Calculated properties

Q: What does r2SCAN give for CsLi₂Ga₂Sn₂ (space group R-3m)?
A: The total magnetic moment per atom is 0.00 μ_B/atom.

Q: What does PBE give for Li7AlSi (space group P3m1)?
A: The total magnetic moment per atom is 0.00 μ_B/atom.

Q: What does r2SCAN+rVV10 give for Mg₃FeO₄(OH) (space group P-3m1)?
A: The total magnetic moment per atom is 0.00 μ_B/atom.

Q: What does r2SCAN give for RbYO₂ (space group R-3m)?
A: The total magnetic moment per atom is 0.00 μ_B/atom.

Q: What does r2SCAN give for CaIrPb (space group Pnma)?
A: The total magnetic moment per atom is 0.00 μ_B/atom.

Task: estimate the r2SCAN result for orthorhombic TlF (space group Pbcm).
Answer: total magnetic moment per atom 0.00 μ_B/atom

Task: estimate the r2SCAN result for CsHgCl3 (space group I4/mcm).
Answer: total magnetic moment per atom 0.00 μ_B/atom

Task: estimate the PBE result for CrSbO4 (space group Cmmm).
Answer: total magnetic moment per atom 0.00 μ_B/atom

Q: What does r2SCAN give for Ti₆Sb₂N (space group P-3m1) (remark: the magnetic order is undecided)?
A: The total magnetic moment per atom is 0.03 μ_B/atom.

Task: estimate the r2SCAN+rVV10 result for ReCl5 (space group C2221) (remark: the magnetic order is undecided).
Answer: total magnetic moment per atom 0.33 μ_B/atom

Q: What does r2SCAN give for ThVN₃ (space group Pm-3m)?
A: The total magnetic moment per atom is 0.00 μ_B/atom.

Q: What does r2SCAN+D4 give for BiSb3Te6 (space group R3m)?
A: The total magnetic moment per atom is 0.00 μ_B/atom.

Q: What does HSE06 give for MgAl2S4 (space group I-4)?
A: The total magnetic moment per atom is 0.00 μ_B/atom.

Q: What does r2SCAN give for CoVS2 (space group P3m1)?
A: The total magnetic moment per atom is 0.00 μ_B/atom.

Task: estimate the r2SCAN+U result for MnFe3F12 (space group C2/c).
Answer: total magnetic moment per atom 0.00 μ_B/atom

Task: estimate the r2SCAN result for La₃BeCrS₇ (space group P6₃).
Answer: total magnetic moment per atom 0.00 μ_B/atom

Task: estimate the PBE result for NaHg₂O₂I (space group P6₂22).
Answer: total magnetic moment per atom 0.00 μ_B/atom

Task: estimate the r2SCAN result for U₂PN₅ (space group Cmc2₁).
Answer: total magnetic moment per atom 0.25 μ_B/atom

Task: estimate the r2SCAN+rVV10 result for laffittite (AgHgAsS₃).
Answer: total magnetic moment per atom 0.00 μ_B/atom

Task: estimate the r2SCAN result for Cu2ZnTiS4 (space group I-4).
Answer: total magnetic moment per atom 0.00 μ_B/atom

Task: estimate the r2SCAN result for CdThF₆ (space group P2₁/m).
Answer: total magnetic moment per atom 0.00 μ_B/atom

Q: What does r2SCAN give for BaFeH8 (space group P-4)?
A: The total magnetic moment per atom is 0.00 μ_B/atom.

Task: estimate the PBE result for Gd₂OsB₆ (space group Pmma).
Answer: total magnetic moment per atom 1.56 μ_B/atom

Q: What does r2SCAN+rVV10 give for Cs₃Zr₂I₉ (space group P6₃/mmc)?
A: The total magnetic moment per atom is 0.00 μ_B/atom.

Task: estimate the r2SCAN+U result for NiFeO₂(OH)₂ (space group Fdd2) (remark: the magnetic order is undecided).
Answer: total magnetic moment per atom 0.12 μ_B/atom

Task: estimate the r2SCAN+rVV10 result for BaCuP (space group P63/mmc).
Answer: total magnetic moment per atom 0.00 μ_B/atom

Task: estimate the r2SCAN+U result for RhBO₃ (space group R-3c).
Answer: total magnetic moment per atom 0.00 μ_B/atom

Q: What does r2SCAN+rVV10 give for AgF (space group P6₃/mmc)?
A: The total magnetic moment per atom is 0.00 μ_B/atom.

Task: estimate the r2SCAN+rVV10 result for FeI₂ (space group P4₂/nmc).
Answer: total magnetic moment per atom 0.00 μ_B/atom

Task: estimate the r2SCAN+D4 result for P4O9 (space group R-3).
Answer: total magnetic moment per atom 0.00 μ_B/atom

Task: estimate the r2SCAN result for Ac₂O₂Se (space group P-3m1).
Answer: total magnetic moment per atom 0.00 μ_B/atom

Task: estimate the r2SCAN+rVV10 result for NiTa3Te4 (space group C2/m).
Answer: total magnetic moment per atom 0.00 μ_B/atom